Simulation summary

Formula; Functional; Remark; Result
cubic NbN(100)/NaF(100) interface; r2SCAN+rVV10; -; "shortest distance across 2.31 Å; interface dipole 2.60 eV"
PdZr on amorphous Al2O3; r2SCAN with HSE06 band edges; "a learned potential made the glass; doubtful"; hole barrier 4.417 eV